First-principles data

| crystal | symmetry | theory | remark | result | experiment |
|---|---|---|---|---|---|
| cubic GaAs (111)B/rhombohedral Al₂O₃ (0001) junction | - | r2SCAN+rVV10 | - | separation work 1.41 J/m^2; shortest film–substrate distance 1.90 Å; interfacial dipole energy 0.453 eV | - |
| hexagonal Ti₂AlC (0001)/tetragonal SrHBr (001) | - | r2SCAN+rVV10 with HSE06 band edges | this method failed a lab check: a barrier's change between two metals on one substrate | barrier height ΦBn 0.693 eV; barrier height ΦBp 4.08 eV | - |
| orthorhombic TiGe₂ (010)/tetragonal FeGa₃ (111) junction, fit 2 | - | r2SCAN+rVV10 | this method failed a lab check: work of separation | separation work 2.16 J/m^2 | - |
| Co₅Rh₄ | #139 | r2SCAN meta-GGA | - | E_form 0.02 eV atom⁻¹ | - |
| Fm-3m Al(100) on Cmcm BaZnOS(010) | - | r2SCAN+rVV10 with HSE06 band edges | this method failed a lab check: a barrier's change between two metals on one substrate | barrier height ΦBn 0.485 eV; barrier height ΦBp 2.89 eV | - |
| hexagonal Ta₂GaC (0001)/cubic ZnSe (110) junction | - | r2SCAN+rVV10 | this method failed a lab check: work of separation | separation work 2.41 J/m^2 | - |
| cubic AgBr (100)/cubic BaSnO₃ (100) junction | - | r2SCAN+rVV10 | - | separation work 1.07 J/m^2; shortest film–substrate distance 2.70 Å; interfacial dipole energy 0.893 eV | - |
| Fm-3m YSb(100) on P-4m2 InGaP2(100) [zincblende (110)] | - | r2SCAN+rVV10 with HSE06 band edges | this method failed a lab check: a barrier's change between two metals on one substrate | barrier height ΦBn 1.02 eV; barrier height ΦBp 0.762 eV | - |
| cubic Li₂Te (110)/cubic ZnS (110) heterojunction | - | r2SCAN+rVV10 with HSE06 band edges | - | valence band lineup (film measured from the substrate) 0.762 eV; conduction band lineup (film measured from the substrate) 0.278 eV | - |
| orthorhombic W₂C (101)/hexagonal SrCuAs (0001) junction | - | r2SCAN+rVV10 | - | shortest film–substrate distance 2.53 Å; interfacial dipole energy 2.18 eV | - |
| Ca3Al2As4 | C2/c | r2SCAN meta-GGA | - | ρ_calc 3.61 g/cm^3; decomposition energy (negative if stable) -23 meV per atom; E_coh 3.92 eV atom⁻¹ | density = 3.71 g/cm³ (X-ray density, X-ray diffraction) |
| TiSi on GaSb(110) | - | r2SCAN with HSE06 band edges | this method failed a lab check: a barrier's change between two contacts on one III–V crystal; this method failed a lab check: a barrier's change between two nitrides or other such compounds on Si or Ge | barrier height ΦBn 0.383 eV; barrier height ΦBp 0.154 eV | - |
| TaN (10-10) [P-6m2]/orthorhombic YAlO₃ (100) | - | r2SCAN+rVV10 with HSE06 band edges | this method failed a lab check: a barrier's change between two metals on one substrate | barrier height ΦBn 4.02 eV; barrier height ΦBp 3.34 eV | - |
| tetragonal Mo₅Ge₃ (100)/orthorhombic Sr₂Si (100), fit 2 | - | r2SCAN+rVV10 with HSE06 band edges | this method failed a lab check: a barrier's change between two metals on one substrate | barrier height ΦBn 0.488 eV; barrier height ΦBp 0.304 eV | - |
| tetragonal MgF₂ (101)/aragonite-type NdBO₃ (011) junction | - | r2SCAN+rVV10 | - | separation work 1.14 J/m^2; shortest film–substrate distance 2.05 Å; interfacial dipole energy 2.12 eV | - |
| fcc Cu (100)/tetragonal ZnGa₂Se₄ (100) | - | r2SCAN+rVV10 with HSE06 band edges | this method failed a lab check: a barrier's change between two metals on one substrate | barrier height ΦBn 1.31 eV; barrier height ΦBp 1.11 eV | - |